Calculations on Al$_{6}$GaP$_{7}$ (R3m, rhombohedral) with HSE yield a calculated energy gap of 2.19 eV.
Calculations on Pd$_{2}$PbO$_{3}$ (Cmmm, orthorhombic) with r²SCAN yield an average DOS within approximately ±0.2 eV of the Fermi level of 0.535 states/eV per atom.
Calculations on cubic BAs (F-43m) (+2.25% shear strain between [001] and [110]) with GFN1-xTB (tight binding) yield a total energy per atom referenced to zero strain of 3.179 meV/atom and a shear stress τ of 3.460 GPa.
With GGA-PBE, we obtain for GeSi$_{3}$O$_{8}$ (P312, trigonal) (remark: doubtful) a hole effective mass (harmonic mean over directions) of 2.116 mₑ.
With GGA-PBE, we obtain for NiFe$_{7}$B$_{4}$ (Amm2, orthorhombic) an average DOS within approximately ±0.4 eV of the Fermi level of 0.749 states/eV per atom, a spin polarization near the Fermi level of -18.80 % and a maximum local spin moment of 2.057 μB.
With PET-MAD-S 1.6+D3(BJ) (machine-learned potential), we obtain for Bi$_{2}$ScSbTe$_{6}$ (R3m, rhombohedral) a G$_{H}$ of 19.03 GPa and a modulus of elasticity (Hill average) of 47.39 GPa.
With GGA-PBEsol, we obtain for PdFe$_{2}$MnB$_{2}$ (Cmm2, orthorhombic) (+3% biaxial strain parallel to (100), zero out-of-plane strain) (remark: doubtful) a total energy per atom referenced to zero strain of 29.93 meV/atom.
Calculations on a sheet of platinum(IV) selenide with RPBE yield an electron affinity of 4.22 eV.
Calculations on InScN$_{2}$ (C2/m, monoclinic) (-2.25% (001) biaxial strain) with GGA-PBEsol yield a lattice parameter a of 10.45 Å, a length of lattice vector b of 3.160 Å, a length of lattice vector c of 5.661 Å, a crystal density of 6.745 g/cc, a mean nearest-neighbour distance of 2.214 Å and a minimum first-shell distance around Sc of 2.182 Å.
With r²SCAN, we obtain for defect chalcopyrite ZnGa2S4 (I-4) an electron band mass of 0.25 mₑ.
Calculations on In$_{3}$GaO$_{6}$ (Cm, monoclinic) (+1.6% (001) biaxial strain) with GGA-PBE yield a total energy per atom referenced to zero strain of 2.419 meV/atom and an average in-plane normal stress (+ tensile, − compressive) of 2.006 GPa.
Calculations on SnMnAg$_{2}$ (Fm-3m, cubic) (same cell size and shape as Ni$_{2}$MnSn) with GGA-PBE yield an average DOS within approximately ±0.2 eV of the Fermi level of 0.403 states/eV per atom, an average band velocity magnitude at E$_{F}$ of 6.149 10⁵ m/s, a spin polarization near the Fermi level of -36.16 % and a maximum local spin moment of 3.417 μB.